Crystal, Space group, Theory, D_calc [g/cc], Signed distance to the hull of all other phases (positive above) [meV per atom], DOS at the Fermi level [per eV per atom]
Ti5Si3C, P63/mcm, PBEsol, 4.59, -22, 0.59